r2SCAN gives Ag3PO4 in Pmn21 a total magnetic moment per atom of 0.00 μB per atom.

r2SCAN predicts that LiIrB in Fddd has a total magnetic moment per atom of 0.00 μB per atom.

r2SCAN predicts that monoclinic Cd₂IrK₃O₆ in C2/m (remark: the magnetic order is undecided) has a total magnetic moment per atom of 0.00 μB per atom.

r2SCAN gives monoclinic GeRhSe in P2₁/c a total magnetic moment per atom of 0.00 μB per atom.

r2SCAN predicts that trigonal AuC₂Cs₃N₂ in P-3m1 has a total magnetic moment per atom of 0.00 μB per atom.

r²SCAN+rVV10 predicts that CoH3TeO6 in P63 has a total magnetic moment per atom of 0.00 μB per atom.

r2SCAN predicts that monoclinic Ba₂O₉V₃ in P2₁ has a total magnetic moment per atom of 0.00 μB per atom.

r²SCAN+rVV10 gives Tl2MgHfS4 in C2/c a total magnetic moment per atom of 0.00 μB per atom.

r2SCAN predicts that Sc2ZrO2S2 in P63/mmc has a total magnetic moment per atom of 0.00 μB per atom.

r2SCAN gives cubic perovskite CsF₃Hg in Pm-3m a total magnetic moment per atom of 0.00 μB per atom.

r2SCAN gives monoclinic Mg₅Tl in Cm a total magnetic moment per atom of 0.00 μB per atom.

LDA predicts that trigonal S₈V₃Zr in P-3m1 has a total magnetic moment per atom of 0.00 μB per atom.